Simulation summary

According to PBEsol + Boltzmann transport with a constant mean free path, the titanium oxide Ti6O (space group P-31c) (r2SCAN-relaxed structure) (remark: not checked against measurements) has an orbital contribution to the transverse MR ratio (3-axis avg., B·λ = 100 T·nm) of 3.3 %, an orbital contribution to the transverse MR ratio (3-axis avg., B·λ = 1000 T·nm) of 59 %, a longitudinal orbital MR ratio [ρ(B) − ρ(0)]/ρ(0) at Bℓ = 100 T nm, three-axis mean of 1.8 % and a longitudinal orbital MR ratio [ρ(B) − ρ(0)]/ρ(0) at Bℓ = 1000 T nm, three-axis mean of 27 %.

At the r2SCAN + Boltzmann transport with a constant mean free path level, lanthanum aluminum germanide (LaAlGe) (space group I41md) (r2SCAN-relaxed structure) (remark: not checked against measurements) shows an orbital contribution to the transverse MR ratio (3-axis avg., B·λ = 100 T·nm) of 11 %, an orbital contribution to the transverse MR ratio (3-axis avg., B·λ = 1000 T·nm) of 290 %, a longitudinal orbital MR ratio [ρ(B) − ρ(0)]/ρ(0) at Bℓ = 100 T nm, three-axis mean of 2.4 % and a longitudinal orbital MR ratio [ρ(B) − ρ(0)]/ρ(0) at Bℓ = 1000 T nm, three-axis mean of 23 %.

According to r2SCAN + Boltzmann transport with a constant mean free path, SrGa2H2 (space group P-3m1) (r2SCAN structure) (remark: not checked against measurements; its Fermi surface is small, so slight doping could change this greatly) has an orbital contribution to the transverse MR ratio (3-axis avg., B·λ = 100 T·nm) of 3.3 %, an orbital contribution to the transverse MR ratio (3-axis avg., B·λ = 1000 T·nm) of 170 %, a longitudinal orbital MR ratio [ρ(B) − ρ(0)]/ρ(0) at Bℓ = 100 T nm, three-axis mean of 0.91 % and a longitudinal orbital MR ratio [ρ(B) − ρ(0)]/ρ(0) at Bℓ = 1000 T nm, three-axis mean of 24 %.

At the r2SCAN + SOC + Boltzmann transport with a constant mean free path level, the palladium tin silicide Pd5SnSi (space group P4/mmm) (r2SCAN-relaxed structure) (remark: not checked against measurements) shows an orbital contribution to the transverse MR ratio (3-axis avg., B·λ = 100 T·nm) of 2.6 %, an orbital contribution to the transverse MR ratio (3-axis avg., B·λ = 1000 T·nm) of 61 %, a longitudinal orbital MR ratio [ρ(B) − ρ(0)]/ρ(0) at Bℓ = 100 T nm, three-axis mean of 0.69 % and a longitudinal orbital MR ratio [ρ(B) − ρ(0)]/ρ(0) at Bℓ = 1000 T nm, three-axis mean of 17 %.

According to LAK + Boltzmann transport with a constant mean free path, LuZn2 (space group Imma) (r2SCAN structure, axes a < b < c) (remark: not checked against measurements) has an orbital contribution to the transverse MR ratio (3-axis avg., B·λ = 100 T·nm) of 0.96 %, an orbital contribution to the transverse MR ratio (3-axis avg., B·λ = 1000 T·nm) of 26 %, a longitudinal orbital MR ratio [ρ(B) − ρ(0)]/ρ(0) at Bℓ = 100 T nm, three-axis mean of 0.39 % and a longitudinal orbital MR ratio [ρ(B) − ρ(0)]/ρ(0) at Bℓ = 1000 T nm, three-axis mean of 9.4 %.

According to HSE06 + Boltzmann transport with a constant mean free path, LuB2C (space group Pbam) (r2SCAN structure, axes c < a < b) (remark: not checked against measurements) has an orbital contribution to the transverse MR ratio (3-axis avg., B·λ = 100 T·nm) of 1.2 %, an orbital contribution to the transverse MR ratio (3-axis avg., B·λ = 1000 T·nm) of 28 %, a longitudinal orbital MR ratio [ρ(B) − ρ(0)]/ρ(0) at Bℓ = 100 T nm, three-axis mean of 0.59 % and a longitudinal orbital MR ratio [ρ(B) − ρ(0)]/ρ(0) at Bℓ = 1000 T nm, three-axis mean of 18 %.

According to PBEsol + Boltzmann transport with a constant mean free path, PuNi3-type YIr3 (r2SCAN-relaxed structure) (remark: not checked against measurements) has an orbital contribution to the transverse MR ratio (3-axis avg., B·λ = 100 T·nm) of 3.4 %, an orbital contribution to the transverse MR ratio (3-axis avg., B·λ = 1000 T·nm) of 70 %, a longitudinal orbital MR ratio [ρ(B) − ρ(0)]/ρ(0) at Bℓ = 100 T nm, three-axis mean of 1.7 % and a longitudinal orbital MR ratio [ρ(B) − ρ(0)]/ρ(0) at Bℓ = 1000 T nm, three-axis mean of 26 %.

At the PBEsol + Boltzmann transport with a constant mean free path level, the strontium nickel phosphide SrNi2P4 (space group Fddd) (relaxed using the r2SCAN functional, a the shortest axis and c the longest) (remark: not checked against measurements) shows an orbital contribution to the transverse MR ratio (3-axis avg., B·λ = 100 T·nm) of 2.1 %, an orbital contribution to the transverse MR ratio (3-axis avg., B·λ = 1000 T·nm) of 57 %, a longitudinal orbital MR ratio [ρ(B) − ρ(0)]/ρ(0) at Bℓ = 100 T nm, three-axis mean of 0.73 % and a longitudinal orbital MR ratio [ρ(B) − ρ(0)]/ρ(0) at Bℓ = 1000 T nm, three-axis mean of 17 %.

According to LAK + Boltzmann transport with a constant mean free path, AuTe2I (space group Pmma) (r2SCAN-relaxed structure, b < c < a) (remark: not checked against measurements; without dispersion, so weakly bound layers or chains may lie too far apart; its Fermi surface is small, so slight doping could change this greatly) has an orbital contribution to the transverse MR ratio (3-axis avg., B·λ = 100 T·nm) of 3.9 %, an orbital contribution to the transverse MR ratio (3-axis avg., B·λ = 1000 T·nm) of 210 %, a longitudinal orbital MR ratio [ρ(B) − ρ(0)]/ρ(0) at Bℓ = 100 T nm, three-axis mean of 0.26 % and a longitudinal orbital MR ratio [ρ(B) − ρ(0)]/ρ(0) at Bℓ = 1000 T nm, three-axis mean of 1.9 %.

At the LAK + Boltzmann transport with a constant mean free path level, the tantalum ruthenium telluride TaRuTe4 (space group Pmn21) (relaxed using the r2SCAN functional, a the shortest axis and c the longest) (remark: not checked against measurements; without dispersion, so weakly bound layers or chains may lie too far apart) shows an orbital contribution to the transverse MR ratio (3-axis avg., B·λ = 100 T·nm) of 2.8 %, an orbital contribution to the transverse MR ratio (3-axis avg., B·λ = 1000 T·nm) of 96 %, a longitudinal orbital MR ratio [ρ(B) − ρ(0)]/ρ(0) at Bℓ = 100 T nm, three-axis mean of 1.4 % and a longitudinal orbital MR ratio [ρ(B) − ρ(0)]/ρ(0) at Bℓ = 1000 T nm, three-axis mean of 24 %.

According to LAK + Boltzmann transport with a constant mean free path, the lanthanum platinum silicide LaPt2Si2 (space group P4/nmm) (r2SCAN-relaxed structure) (remark: not checked against measurements) has an orbital contribution to the transverse MR ratio (3-axis avg., B·λ = 100 T·nm) of 2.5 %, an orbital contribution to the transverse MR ratio (3-axis avg., B·λ = 1000 T·nm) of 60 %, a longitudinal orbital MR ratio [ρ(B) − ρ(0)]/ρ(0) at Bℓ = 100 T nm, three-axis mean of 0.98 % and a longitudinal orbital MR ratio [ρ(B) − ρ(0)]/ρ(0) at Bℓ = 1000 T nm, three-axis mean of 17 %.

According to r2SCAN + SOC + Boltzmann transport with a constant mean free path, rock salt lutetium monobismuthide (space group Fm-3m) (r2SCAN-relaxed structure) (remark: not checked against measurements; without dispersion, so weakly bound layers or chains may lie too far apart) has an orbital contribution to the transverse MR ratio (3-axis avg., B·λ = 100 T·nm) of 1.2 %, an orbital contribution to the transverse MR ratio (3-axis avg., B·λ = 1000 T·nm) of 68 %, a longitudinal orbital MR ratio [ρ(B) − ρ(0)]/ρ(0) at Bℓ = 100 T nm, three-axis mean of 0.090 % and a longitudinal orbital MR ratio [ρ(B) − ρ(0)]/ρ(0) at Bℓ = 1000 T nm, three-axis mean of 2.6 %.

According to LAK + Boltzmann transport with a constant mean free path, YBi2Cu2O4Se2 (space group I4/mmm) (r2SCAN-relaxed structure) (remark: not checked against measurements) has an orbital contribution to the transverse MR ratio (3-axis avg., B·λ = 100 T·nm) of 1.1 %, an orbital contribution to the transverse MR ratio (3-axis avg., B·λ = 1000 T·nm) of 47 %, a longitudinal orbital MR ratio [ρ(B) − ρ(0)]/ρ(0) at Bℓ = 100 T nm, three-axis mean of 0.27 % and a longitudinal orbital MR ratio [ρ(B) − ρ(0)]/ρ(0) at Bℓ = 1000 T nm, three-axis mean of 6.7 %.

At the PBEsol + Boltzmann transport with a constant mean free path level, the yttrium rhodium silicide YRhSi (space group Pnma) (relaxed using the r2SCAN functional, b the shortest axis and c the longest) (remark: not checked against measurements) shows an orbital contribution to the transverse MR ratio (3-axis avg., B·λ = 100 T·nm) of 0.63 %, an orbital contribution to the transverse MR ratio (3-axis avg., B·λ = 1000 T·nm) of 22 %, a longitudinal orbital MR ratio [ρ(B) − ρ(0)]/ρ(0) at Bℓ = 100 T nm, three-axis mean of 0.34 % and a longitudinal orbital MR ratio [ρ(B) − ρ(0)]/ρ(0) at Bℓ = 1000 T nm, three-axis mean of 11 %.

According to r2SCAN + SOC + Boltzmann transport with a constant mean free path, intermetallic Y2Ni2Ga (space group Immm) (relaxed using the r2SCAN functional, a the shortest axis and c the longest) (remark: not checked against measurements) has an orbital contribution to the transverse MR ratio (3-axis avg., B·λ = 100 T·nm) of 1.5 %, an orbital contribution to the transverse MR ratio (3-axis avg., B·λ = 1000 T·nm) of 35 %, a longitudinal orbital MR ratio [ρ(B) − ρ(0)]/ρ(0) at Bℓ = 100 T nm, three-axis mean of 0.88 % and a longitudinal orbital MR ratio [ρ(B) − ρ(0)]/ρ(0) at Bℓ = 1000 T nm, three-axis mean of 19 %.

At the r2SCAN + Boltzmann transport with a constant mean free path level, intermetallic LiIn (space group Fd-3m) (r2SCAN-relaxed structure) (remark: not checked against measurements; the lattice has imaginary phonons at 295 K in one or more functionals) shows an orbital contribution to the transverse MR ratio (3-axis avg., B·λ = 100 T·nm) of 4.7 %, an orbital contribution to the transverse MR ratio (3-axis avg., B·λ = 1000 T·nm) of 140 %, a longitudinal orbital MR ratio [ρ(B) − ρ(0)]/ρ(0) at Bℓ = 100 T nm, three-axis mean of 2.7 % and a longitudinal orbital MR ratio [ρ(B) − ρ(0)]/ρ(0) at Bℓ = 1000 T nm, three-axis mean of 57 %.

According to r2SCAN + Boltzmann transport with a constant mean free path, intermetallic Li2Sr3 (space group P42/mnm) (r2SCAN-relaxed structure) (remark: not checked against measurements; the structure isn't fully relaxed) has an orbital contribution to the transverse MR ratio (3-axis avg., B·λ = 100 T·nm) of 9.3 %, an orbital contribution to the transverse MR ratio (3-axis avg., B·λ = 1000 T·nm) of 150 %, a longitudinal orbital MR ratio [ρ(B) − ρ(0)]/ρ(0) at Bℓ = 100 T nm, three-axis mean of 5.7 % and a longitudinal orbital MR ratio [ρ(B) − ρ(0)]/ρ(0) at Bℓ = 1000 T nm, three-axis mean of 51 %.

According to r2SCAN + Boltzmann transport with a constant mean free path, the nickel zinc boride Ni3ZnB2 (space group C2/m) (r2SCAN-relaxed structure, b < c < a) (remark: not checked against measurements) has an orbital contribution to the transverse MR ratio (3-axis avg., B·λ = 100 T·nm) of 1.2 %, an orbital contribution to the transverse MR ratio (3-axis avg., B·λ = 1000 T·nm) of 37 %, a longitudinal orbital MR ratio [ρ(B) − ρ(0)]/ρ(0) at Bℓ = 100 T nm, three-axis mean of 0.71 % and a longitudinal orbital MR ratio [ρ(B) − ρ(0)]/ρ(0) at Bℓ = 1000 T nm, three-axis mean of 19 %.

At the r2SCAN + SOC + Boltzmann transport with a constant mean free path level, intermetallic Ni13Ga9 (space group C2/m) (r2SCAN-relaxed structure, b < c < a) (remark: not checked against measurements) shows an orbital contribution to the transverse MR ratio (3-axis avg., B·λ = 100 T·nm) of 2.7 %, an orbital contribution to the transverse MR ratio (3-axis avg., B·λ = 1000 T·nm) of 63 %, a longitudinal orbital MR ratio [ρ(B) − ρ(0)]/ρ(0) at Bℓ = 100 T nm, three-axis mean of 1.4 % and a longitudinal orbital MR ratio [ρ(B) − ρ(0)]/ρ(0) at Bℓ = 1000 T nm, three-axis mean of 24 %.

According to LAK + Boltzmann transport with a constant mean free path, h-ScRuSi (r2SCAN-relaxed structure) (remark: not checked against measurements) has an orbital contribution to the transverse MR ratio (3-axis avg., B·λ = 100 T·nm) of 1.4 %, an orbital contribution to the transverse MR ratio (3-axis avg., B·λ = 1000 T·nm) of 52 %, a longitudinal orbital MR ratio [ρ(B) − ρ(0)]/ρ(0) at Bℓ = 100 T nm, three-axis mean of 0.96 % and a longitudinal orbital MR ratio [ρ(B) − ρ(0)]/ρ(0) at Bℓ = 1000 T nm, three-axis mean of 29 %.

According to HSE06 + Boltzmann transport with a constant mean free path, L12 MgAg3 (r2SCAN-relaxed structure) (remark: not checked against measurements) has an orbital contribution to the transverse MR ratio (3-axis avg., B·λ = 100 T·nm) of 2.4 %, an orbital contribution to the transverse MR ratio (3-axis avg., B·λ = 1000 T·nm) of 40 %, a longitudinal orbital MR ratio [ρ(B) − ρ(0)]/ρ(0) at Bℓ = 100 T nm, three-axis mean of 0.97 % and a longitudinal orbital MR ratio [ρ(B) − ρ(0)]/ρ(0) at Bℓ = 1000 T nm, three-axis mean of 13 %.

At the r2SCAN + Boltzmann transport with a constant mean free path level, CaZn2Al2 (space group I4/mmm) (r2SCAN structure) (remark: not checked against measurements) shows an orbital contribution to the transverse MR ratio (3-axis avg., B·λ = 100 T·nm) of 1.2 %, an orbital contribution to the transverse MR ratio (3-axis avg., B·λ = 1000 T·nm) of 33 %, a longitudinal orbital MR ratio [ρ(B) − ρ(0)]/ρ(0) at Bℓ = 100 T nm, three-axis mean of 0.64 % and a longitudinal orbital MR ratio [ρ(B) − ρ(0)]/ρ(0) at Bℓ = 1000 T nm, three-axis mean of 12 %.

According to PBEsol + Boltzmann transport with a constant mean free path, intermetallic Ta2Be (space group I4/mcm) (r2SCAN-relaxed structure) (remark: not checked against measurements) has an orbital contribution to the transverse MR ratio (3-axis avg., B·λ = 100 T·nm) of 1.9 %, an orbital contribution to the transverse MR ratio (3-axis avg., B·λ = 1000 T·nm) of 57 %, a longitudinal orbital MR ratio [ρ(B) − ρ(0)]/ρ(0) at Bℓ = 100 T nm, three-axis mean of 0.75 % and a longitudinal orbital MR ratio [ρ(B) − ρ(0)]/ρ(0) at Bℓ = 1000 T nm, three-axis mean of 16 %.

According to LAK + Boltzmann transport with a constant mean free path, ScPd (space group Pm-3m) (r2SCAN structure) (remark: not checked against measurements) has an orbital contribution to the transverse MR ratio (3-axis avg., B·λ = 100 T·nm) of 0.46 %, an orbital contribution to the transverse MR ratio (3-axis avg., B·λ = 1000 T·nm) of 14 %, a longitudinal orbital MR ratio [ρ(B) − ρ(0)]/ρ(0) at Bℓ = 100 T nm, three-axis mean of 0.31 % and a longitudinal orbital MR ratio [ρ(B) − ρ(0)]/ρ(0) at Bℓ = 1000 T nm, three-axis mean of 8.7 %.

According to LAK + Boltzmann transport with a constant mean free path, 1T-Ta2CS2 (space group P-3m1) (r2SCAN structure) (remark: not checked against measurements; without dispersion, so weakly bound layers or chains may lie too far apart) has an orbital contribution to the transverse MR ratio (3-axis avg., B·λ = 100 T·nm) of 1.9 %, an orbital contribution to the transverse MR ratio (3-axis avg., B·λ = 1000 T·nm) of 56 %, a longitudinal orbital MR ratio [ρ(B) − ρ(0)]/ρ(0) at Bℓ = 100 T nm, three-axis mean of 1.7 % and a longitudinal orbital MR ratio [ρ(B) − ρ(0)]/ρ(0) at Bℓ = 1000 T nm, three-axis mean of 26 %.

According to LAK + Boltzmann transport with a constant mean free path, the tantalum rhodium phosphide TaRhP (space group Pnma) (relaxed using the r2SCAN functional, b the shortest axis and c the longest) (remark: not checked against measurements) has an orbital contribution to the transverse MR ratio (3-axis avg., B·λ = 100 T·nm) of 2.2 %, an orbital contribution to the transverse MR ratio (3-axis avg., B·λ = 1000 T·nm) of 57 %, a longitudinal orbital MR ratio [ρ(B) − ρ(0)]/ρ(0) at Bℓ = 100 T nm, three-axis mean of 1.7 % and a longitudinal orbital MR ratio [ρ(B) − ρ(0)]/ρ(0) at Bℓ = 1000 T nm, three-axis mean of 38 %.

According to r2SCAN + Boltzmann transport with a constant mean free path, Hf3Cu4Si2 (space group P-62m) (r2SCAN structure) (remark: not checked against measurements) has an orbital contribution to the transverse MR ratio (3-axis avg., B·λ = 100 T·nm) of 2.4 %, an orbital contribution to the transverse MR ratio (3-axis avg., B·λ = 1000 T·nm) of 60 %, a longitudinal orbital MR ratio [ρ(B) − ρ(0)]/ρ(0) at Bℓ = 100 T nm, three-axis mean of 0.86 % and a longitudinal orbital MR ratio [ρ(B) − ρ(0)]/ρ(0) at Bℓ = 1000 T nm, three-axis mean of 15 %.

According to r2SCAN + SOC + Boltzmann transport with a constant mean free path, the strontium nickel phosphide SrNi2P2 (space group I4/mmm) (r2SCAN-relaxed structure) (remark: not checked against measurements) has an orbital contribution to the transverse MR ratio (3-axis avg., B·λ = 100 T·nm) of 0.92 %, an orbital contribution to the transverse MR ratio (3-axis avg., B·λ = 1000 T·nm) of 34 %, a longitudinal orbital MR ratio [ρ(B) − ρ(0)]/ρ(0) at Bℓ = 100 T nm, three-axis mean of 0.18 % and a longitudinal orbital MR ratio [ρ(B) − ρ(0)]/ρ(0) at Bℓ = 1000 T nm, three-axis mean of 7.4 %.

According to r2SCAN + Boltzmann transport with a constant mean free path, the scandium rhodium boride Sc3Rh5B2 (space group P4/mbm) (r2SCAN-relaxed structure) (remark: not checked against measurements) has an orbital contribution to the transverse MR ratio (3-axis avg., B·λ = 100 T·nm) of 3.2 %, an orbital contribution to the transverse MR ratio (3-axis avg., B·λ = 1000 T·nm) of 65 %, a longitudinal orbital MR ratio [ρ(B) − ρ(0)]/ρ(0) at Bℓ = 100 T nm, three-axis mean of 1.8 % and a longitudinal orbital MR ratio [ρ(B) − ρ(0)]/ρ(0) at Bℓ = 1000 T nm, three-axis mean of 34 %.

According to PBEsol + Boltzmann transport with a constant mean free path, intermetallic LiRhSn4 (space group I4/mcm) (r2SCAN-relaxed structure) (remark: not checked against measurements) has an orbital contribution to the transverse MR ratio (3-axis avg., B·λ = 100 T·nm) of 5.7 %, an orbital contribution to the transverse MR ratio (3-axis avg., B·λ = 1000 T·nm) of 150 %, a longitudinal orbital MR ratio [ρ(B) − ρ(0)]/ρ(0) at Bℓ = 100 T nm, three-axis mean of 2.7 % and a longitudinal orbital MR ratio [ρ(B) − ρ(0)]/ρ(0) at Bℓ = 1000 T nm, three-axis mean of 30 %.

At the LAK + Boltzmann transport with a constant mean free path level, C14 Laves phase ZrRu2 (r2SCAN-relaxed structure) (remark: not checked against measurements) shows an orbital contribution to the transverse MR ratio (3-axis avg., B·λ = 100 T·nm) of 3.8 %, an orbital contribution to the transverse MR ratio (3-axis avg., B·λ = 1000 T·nm) of 74 %, a longitudinal orbital MR ratio [ρ(B) − ρ(0)]/ρ(0) at Bℓ = 100 T nm, three-axis mean of 1.9 % and a longitudinal orbital MR ratio [ρ(B) − ρ(0)]/ρ(0) at Bℓ = 1000 T nm, three-axis mean of 25 %.

According to HSE06 + Boltzmann transport with a constant mean free path, Ta4AlC3 (space group P63/mmc) (r2SCAN structure) (remark: not checked against measurements) has an orbital contribution to the transverse MR ratio (3-axis avg., B·λ = 100 T·nm) of 2.1 %, an orbital contribution to the transverse MR ratio (3-axis avg., B·λ = 1000 T·nm) of 48 %, a longitudinal orbital MR ratio [ρ(B) − ρ(0)]/ρ(0) at Bℓ = 100 T nm, three-axis mean of 1.0 % and a longitudinal orbital MR ratio [ρ(B) − ρ(0)]/ρ(0) at Bℓ = 1000 T nm, three-axis mean of 16 %.